DFT results

At the DFT-LDA level, tetragonal strontium gallium niobium oxide (Sr2GaNbO6) (P4/mmm, tetragonal) (remark: doubtful) shows a m_e* of 0.40 m_e.
At the MS2 level, LaTiNO2 (Pmma) shows a m_e* of 0.48 m_e.
At the DFT (PBE) level, orthorhombic lanthanum tantalum oxide (LaTaO4) (Cmc2_1, orthorhombic) (sheared by +2.4% between the [100] and [010] axes) (remark: doubtful) shows a m_e* of 1.19 m_e.
At the GFN1-xTB (tight binding) level, hexagonal tungsten molybdenum sulfide (WMo3S8) (P-6m2, hexagonal) (+1.5% axial strain in the [11-20] direction) shows a m_e* of 0.85 m_e.
At the DFT (PBE) level, tetragonal Li3 P1 S4 (I-42m, tetragonal) (external pressure of 2.5 GPa) shows a m_e* of 1.07 m_e.
At the DFT (PBEsol) level, rhombohedral silver niobium sulfide (AgNbS3) (R3c, rhombohedral) (remark: doubtful: the gap is so narrow that the bands may be inverted) shows a m_e* of 0.42 m_e.
At the DFT (PBEsol) level, CdMnTe2 (Cm) (+0.75% biaxial strain in the (001) plane) shows a m_e* of 1.22 m_e.
According to DFT (PBE), orthorhombic strontium zirconium hafnium oxide (Sr2ZrHfO6) (Amm2, orthorhombic) (external pressure of 4 GPa) has a m_e* of 0.55 m_e.
According to r²SCAN+D3(BJ)-ATM, monoclinic scandium yttrium aluminum nitride (Sc2YAlN4) (Cm, monoclinic) has a m_e* of 0.30 m_e.
According to LDA+U, tetragonal barium titanium tin oxide (Ba2TiSnO6) (P4/mmm, tetragonal) (+2.4% axial strain in the [001] direction) has a m_e* of 0.31 m_e.
According to AM05, monoclinic N8 Si5 Zr1 (Pm, monoclinic) has a m_e* of 1.09 m_e.
According to TPSS, rhombohedral scandium aluminum oxide (ScAl3O6) (R3, rhombohedral) has a m_e* of 2.48 m_e.
According to AM05, tetragonal lanthanum lutetium niobium oxide (LaLuNb2O8) (I-4, tetragonal) (remark: doubtful) has a m_e* of 2.25 m_e.
According to PBE+D3(BJ), WMoS4 (Pm) (-1% biaxial strain in the (001) plane) (remark: doubtful) has a m_e* of 0.55 m_e.
At the r2SCAN meta-GGA level, monoclinic indium gallium aluminum phosphide (In3Ga2Al3P8) (Cm, monoclinic) (-1.5% equibiaxial strain in (001)) (remark: doubtful) shows a m_e* of 0.37 m_e.
At the AM05 level, Ga2BN3 (R3) shows a m_e* of 0.32 m_e.
According to vdW-DF2, W2Mo2S7Se (Pm) (remark: doubtful) has a m_e* of 0.62 m_e.
At the DFT (PBEsol) level, rhombohedral gallium bromide (Ga4Br7) (R-3m, rhombohedral) (-0.75% equibiaxial strain in (0001)) shows a m_e* of 0.45 m_e.
According to r2SCAN meta-GGA, trigonal Mg4 S1 Se1 Te2 (P3m1, trigonal) has a m_e* of 0.24 m_e.
At the DFT (PBEsol) level, trigonal cadmium zinc sulfide (Cd2ZnS3) (P3m1, trigonal) shows a m_e* of 0.13 m_e.
According to PBEsol+U, rhombohedral Al1 As1 Cl1 Cu1 (R3m, rhombohedral) (+1.2% equibiaxial strain in (0001)) has a m_e* of 0.20 m_e.
At the DFT-LDA level, monoclinic magnesium cadmium zinc telluride (Mg2CdZnTe4) (Pm, monoclinic) shows a m_e* of 0.10 m_e.
According to LAK, Pb2ZrSnO6 (Cm) (+2.4% biaxial strain in the (001) plane, other dimensions held) has a m_e* of 0.38 m_e.
At the TPSS level, monoclinic indium gold oxide (InAu7O4) (C2/m, monoclinic) (+1% equibiaxial strain in (100)) (remark: doubtful) shows a m_e* of 0.78 m_e.
At the DFT (PBEsol) level, trigonal Hf2 N2 Se1 (P-3m1, trigonal) shows a m_e* of 0.41 m_e.
According to DFT (PBE), rhombohedral silver scandium fluoride (AgScF4) (R-3m, rhombohedral) has a m_e* of 0.66 m_e.
At the DFT (PBE) level, tetragonal Ge2 O6 Ti1 Zr1 (P4mm, tetragonal) shows a m_e* of 0.44 m_e.
At the GFN1-xTB (tight binding) level, willemite-II Si3N4 (+1.6% axial strain in the [001] direction) shows a m_e* of 0.76 m_e. As measured, Si3N4 (amorphous) has an electron mass of 0.5 m_e (film, approximate value).
According to PBE+D3(BJ), trigonal hafnium zirconium sulfide (HfZrS4) (P-3m1, trigonal) has a m_e* of 0.62 m_e.
According to SCAN, hexagonal S1 Se1 W1 (P-6m2, hexagonal) has a m_e* of 0.41 m_e.
At the LDA (VWN) level, trigonal Br1 Cl2 K3 (P-3m1, trigonal) shows a m_e* of 0.36 m_e.
According to DFT (PBEsol), tetragonal lanthanum yttrium scandium oxide (LaYSc2O6) (P4/mmm, tetragonal) has a m_e* of 0.58 m_e.